DFT results

* Y2AgSe in R-3m: r²SCAN+rVV10 real part of the dielectric constant at a wavelength of 633 nm 1.4, imaginary part of the dielectric function at 633 nm 6.2
* carbon in R-3m, rhombohedral: r²SCAN+rVV10 real part of the dielectric constant at a wavelength of 633 nm 4.5, imaginary part of the dielectric function at 633 nm 5.6
* quadruple perovskite PrMn7O12 in R-3, rhombohedral: r²SCAN+U atomic volume 10.5 Å³ per atom
* SrFe3Cr9O19 in P63/mmc, hexagonal: r²SCAN+U density of states effective mass for electrons 5.3 m0, effective density of states at the conduction band edge at 300 K 3.1e+20 per cm³, ΔE to next CB (same spin) 0.00 eV, E_CBM(opposite spin) − E_CBM 1.69 eV, hole effective mass m_p* 13 m0, hole DOS effective mass 5.1 m0
* Mn3Fe5 in Cmmm, orthorhombic: r2SCAN meta-GGA modulus of rigidity (G) 58.5 GPa, elastic modulus (E) 151 GPa, Poisson's ratio σ 0.29, calculated density 7.47 g/cm3, B 121 GPa, A_U 4.1
* Mg2Pd4AuBi in R-3m, rhombohedral: r2SCAN meta-GGA Bader volume averaged over Mg sites 5.8 Å3, Bader volume averaged over Pd sites 20.6 Å3, Bader volume averaged over Au sites 20.6 Å3, Bader volume averaged over Bi sites 22.0 Å3
* V2MoRh9 in R3m, rhombohedral: r2SCAN meta-GGA real part of the dielectric constant at a wavelength of 633 nm -5.9, imaginary part of the dielectric function at 633 nm 67
* Bi3CmRu4O14 in R-3m, rhombohedral: HSE06 hybrid DFT calculated min. direct gap 1.02 eV
* AuAlTe2 in P42/m: r2SCAN meta-GGA bandgap (r2SCAN, SOC not included) 2.05 eV
* Cs2MgU2Te6 in C2/m: r²SCAN+rVV10 atomic volume 41.1 Å³ per atom
* Cs3SnCl6 in P21/c: r²SCAN+rVV10 Cs 5p orbital occupancy per atom 6.0, VBM-referenced center of mass of the occupied Cs 5p partial DOS -8.25 eV, Sn 5s orbital occupancy per atom 1.5, VBM-referenced center of mass of the occupied Sn 5s partial DOS -6.13 eV, Sn 5p orbital occupancy per atom 1.6, Cl 3p orbital occupancy per atom 5.6
* Li2WO4-IV in C2/c: r2SCAN meta-GGA elastic stiffness C11 159 GPa, elastic stiffness C12 44.6 GPa, elastic stiffness C13 19.3 GPa, elastic stiffness C22 142 GPa, elastic stiffness C23 53.1 GPa, elastic stiffness C33 178 GPa